{"formula": "Ni2In3", "sg": "P-3m1", "case": "-1% biaxial strain in the (0001) plane", "xc": "DFT-PBE", "εzz (z normal to the (0001) plane) [%]": 0.615}
{"formula": "InBP2", "sg": "R3m", "case": "-2.4% biaxial strain in the (0001) plane", "xc": "DFT-PBE", "εzz (z normal to the (0001) plane) [%]": 1.217}
{"formula": "Mo3ReS8", "sg": "P-6m2", "case": "-1% biaxial strain in the (0001) plane", "xc": "PBE+D3(BJ)", "εzz (z normal to the (0001) plane) [%]": 0.570}
{"formula": "rhombohedral SbNi₂AlO₆", "sg": "R3", "case": "+2% biaxial strain in the (0001) plane", "xc": "DFT-PBE", "εzz (z normal to the (0001) plane) [%]": -1.677}
{"formula": "In2GaAlO6", "sg": "R3", "case": "+2.4% biaxial strain in the (0001) plane", "xc": "DFT-PBEsol", "εzz (z normal to the (0001) plane) [%]": -2.010}
{"formula": "trigonal Ga₂AlN₃", "sg": "P3m1", "case": "+1% biaxial strain in the (0001) plane", "xc": "DFT-PBE", "εzz (z normal to the (0001) plane) [%]": -0.475}
{"formula": "rhombohedral WTeO₆", "sg": "R3̄", "case": "+2% biaxial strain in the (0001) plane", "xc": "DFT-PBE", "εzz (z normal to the (0001) plane) [%]": -0.883}
{"formula": "trigonal Ta₃Nb₂VN₆", "sg": "P3", "case": "+2.4% biaxial strain in the (0001) plane", "xc": "DFT (r2SCAN)", "εzz (z normal to the (0001) plane) [%]": -0.947}
{"formula": "trigonal InGaSe₂", "sg": "P3̄m1", "case": "-2.4% biaxial strain in the (0001) plane", "xc": "PBE+D3(BJ)", "εzz (z normal to the (0001) plane) [%]": 1.319}
{"formula": "rhombohedral Bi₃Sb₅", "sg": "R3m", "case": "-1.5% biaxial strain in the (0001) plane", "xc": "DFT-PBEsol", "εzz (z normal to the (0001) plane) [%]": 1.657}
{"formula": "rhombohedral BiFeO3", "sg": "R3c", "case": "+1% biaxial strain in the (0001) plane", "xc": "DFT-PBE", "εzz (z normal to the (0001) plane) [%]": -0.678}
{"formula": "hexagonal Hf₃Ti₂Ga₃", "sg": "P6₃/mcm", "case": "-0.8% biaxial strain in the (0001) plane", "xc": "DFT-PBEsol", "εzz (z normal to the (0001) plane) [%]": 0.436}